1. Na2OsO4 (21-30) [P-62m], terminated by O over NaO (out of NaO2), O, Na, Os (out of NaOs) and O, from the bulk band edges: DFT-HSE06 CBM depth below vacuum 3.66 eV